{"compound": "H-covered Si(001)-2×1", "system": "band of the wag of GeH2 bonded to two Si (mixed with the twist of GeH2 bonded to two Si; one mode per cell) at the reacting site before the step H* + H* → H2(g) (with both atoms from the first of two neighbouring top atoms that aren't dimerised (SiH-H and GeH-H); each site atom also has an outer H), 2.4 nm² cell", "method": "DFT-PBEsol", "remark": "not checked against measurements; rough, from few k-points", "IIR per cell (in-plane, x + y) [km/mol]": 390}
{"compound": "NH2-terminated α-cristobalite SiO2(101) (4.9 NH2/nm²)", "system": "band of the symmetric N-H stretch of weakly hydrogen-bonded NH2 bonded to Si (the higher in wavenumber of 2 such; 3 modes per cell) at the reacting site before the step N-H* + HfCl4 → N-HfCl3* + HCl, in-plane cell area of 1.6 nm²", "method": "HSE06-D3(BJ)", "remark": "not checked against measurements; one of several forms of this termination", "infrared intensity I⊥ (per cell, field perpendicular to the surface plane) [km/mol]": 2.7}